Calculated properties

According to r2SCAN+rVV10, AgTeSe₄ (space group #13) has a DOS(EF) of 0.35 per eV per atom. At the r2SCAN level, Sr2Au2Al3 (space group C2/m) shows a DOS(EF) of 0.48 per eV per atom. At the r2SCAN level, Zn₂Zr₃ (space group #136) shows a DOS(EF) of 0.99 per eV per atom. At the r2SCAN level, Al₂Ni₄La₂Ca (space group #12) shows a DOS(EF) of 0.58 per eV per atom. According to r2SCAN, MgLa₄ (space group #166) has a DOS(EF) of 1.48 per eV per atom. At the r2SCAN level, BaNi3 (space group P63/mmc) shows a DOS(EF) of 0.87 per eV per atom. According to r2SCAN, W₄V₅Ta (space group #123) has a DOS(EF) of 1.01 per eV per atom. According to r2SCAN, Sn₃PtBa (space group #107) has a DOS(EF) of 0.34 per eV per atom. According to r2SCAN, AlRuCe (space group #62) has a DOS(EF) of 0.88 per eV per atom. At the r2SCAN level, SnPtSm (space group #62) shows a DOS(EF) of 0.48 per eV per atom. According to r2SCAN, Rh₂PtZnO₆ (space group #65) has a DOS(EF) of 0.48 per eV per atom. According to r2SCAN, Li4Pd3 (space group I4/mmm) has a DOS(EF) of 0.22 per eV per atom.